Crystal  Space group  System  Theory  Remark  Result
CrRuIr6  P4/mmm  Co substituting for Ru, 1 in 4  r2SCAN meta-GGA  doubtful  net spin moment of the cell 9.452 μB
β-MgMoO4  C2/m  Ti substituting for Mg (site 2 of 2), 1 in 4  r2SCAN meta-GGA  -  net spin moment of the cell 1.999 μB; largest spin moment on one atom 0.776 μB; median energy of the optical transitions 1.007 eV
Pd<sub>7</sub>Au  Fm-3m  nickel-for-palladium substitution (next to 2 Au and 10 Pd), site fraction 1/28  DFT (PBEsol)  doubtful  net spin moment of the cell 6.913 μB
Ba<sub>2</sub>Ca<sub>2</sub>PBiO  I4mm  neutral barium vacancy (14-fold site), 35 atoms per supercell  r2SCAN+D3(BJ)-ATM  doubtful: the moment doesn't fit the electron count, so bands are partly filled on this k-mesh  net spin moment of the cell 1 μB; largest spin moment on one atom 0.284 μB
RaCdSbF  P4/nmm  neutral fluorine vacancy, 32 atoms per supercell  DFT (PBEsol)  doubtful  net spin moment of the cell 0.250 μB; largest spin moment on one atom 0.012 μB
RbKCa<sub>2</sub>Sb<sub>2</sub>  P4mm  neutral rubidium vacancy, 24 atoms per supercell  r2SCAN meta-GGA  -  net spin moment of the cell 0.998 μB; largest spin moment on one atom 0.161 μB
alpha′-alane  -  neutral hydrogen vacancy (site 2 of 4), 72 atoms per supercell  DFT (PBEsol)  -  net spin moment of the cell 1 μB; largest spin moment on one atom 0.034 μB
Ba<sub>3</sub>Ga<sub>3</sub>Si<sub>2</sub>NbO<sub>14</sub>  P321  hydrogen-for-oxygen substitution (site 1 of 3), H doping level: 7.14%  DFT (PBEsol)  doubtful  net spin moment of the cell 0.500 μB; largest spin moment on one atom 0.250 μB
W<sub>2</sub>MoTe<sub>6</sub>  P-6m2  bismuth-for-molybdenum substitution, site fraction 1/4  PBEsol+SOC  doubtful: the moment doesn't fit the electron count, so bands are partly filled on this k-mesh  net spin moment of the cell 1.562 μB; largest spin moment on one atom 0.266 μB; largest orbital moment on one atom, in size 0.048 μB
Ag<sub>4</sub>Mn<sub>3</sub>Te<sub>8</sub>  R-3m  bismuth-for-manganese substitution, site fraction 1/6  HISS  -  net spin moment of the cell 18.3 μB; largest spin moment on one atom 4.507 μB
AgIn<sub>5</sub>S<sub>4</sub>Se<sub>4</sub>  P-42m  phosphorus-for-selenium substitution, site fraction 1/8  vdW-DF2  doubtful: the k-mesh, or the interpolation on it, may be too coarse  net spin moment of the cell 0.240 μB; largest spin moment on one atom 0.062 μB
Ga<sub>5</sub>AlN<sub>5</sub>As  P3m1  neutral gallium vacancy (site 2 of 5), 48 atoms per supercell  HSE06 hybrid DFT  -  net spin moment of the cell 1 μB; largest spin moment on one atom 0.253 μB